Calculated properties

crystal; space group; functional; remark; energy of mixing from SiO2 and GeO2 in the P6322 structure [meV/atom]
trigonal Si3GeO8; P3, #143; DFT-PBEsol; doubtful: the cell and its end members may not have kept one structure; 7.189
trigonal SiGe3O8; P3, #143; r²SCAN+rVV10; doubtful: it includes the strain energy of another functional's geometry; 7.207